First-principles data

1. TiAsTe (space group Immm), (100) surface, 7.1 Å film: DFT (PBEsol) surface energy 1.2 J/m2
2. Ga2TeSe (space group P63mc), neutral Cu interstitial, 72-atom cell: r2SCAN+D3(BJ) max. displacement of host atoms 0.128 Å